DFT results

r²SCAN molecular dynamics predicts that the recoil ejection of GaF2 from the surface of rearranged amorphous InGaZnO4 with OH, then modified by adding 6.9 HF per nm² (1.16 nm² cell, 0 K, one simulation of a 11.92 eV kick along the outward normal to the whole GaF2 unit, which is anchored by 2 Ga-O bonds and whose Ga sits 1.08 Å below the top atom) (remark: a learned potential made the glass) has a rise of the GaF2 (at 151.3 fs) of 3.51 Å.